{"formula": "ZnMgO2(11-20) slab", "sg": "R-3m, No. 166", "case": "film 7.6 angstroms in thickness", "xc": "DFT-LDA", "E_vac − E_VBM [eV]": 5.09}